As measured, InN (P63mc) has a band gap of 0.7 eV (wurtzite, 298 K, approximate). When indium nitride is calculated with HSE12, the calculated width of the largest electronic gap close to E_F is 1.070 eV and the calculated E_LUMO − E_HOMO is 1.070 eV.

We ran PET-OMat-S (machine-learned potential) on ZrTiGe (space group #139) and found that its volume is 18.2 Å³ per atom.